Q: What does HSE06 on r2SCAN geometries give for an O atom (bonded to 2 Ga and 1 Zn; 2.65 Å from the defect) at an O vacancy holding two H (charge 0; as two H on metals; the missing O was bonded to 3 Ga; nearest metals Ga at 1.6 Å, Ga at 2.0 Å, Ga at 2.1 Å, Ga at 3.5 Å and Ga at 3.5 Å) in amorphous GaZnO_x (Ga/Zn = 5/1) (remark: such values missed their lab check; a learned potential made the glass)?
A: The quadrupole coupling C_Q of ¹⁷O is 5.62 MHz.

Task: estimate the HSE06 on r2SCAN+rVV10 geometries result for Dy-doped m-HfO2 (P21/c), 12.5 cat% Dy, with 3.12% compensating O vacancies (σ = 0, single SQS configuration, Hf28Dy4O62) (remark: not checked against measurements; 4f levels left out).
Answer: highest filled level relative to the polar Pca21 phase's (aligned at the anions) -0.02 eV and lowest empty level relative to the polar Pca21 phase's (aligned at the anions) -0.11 eV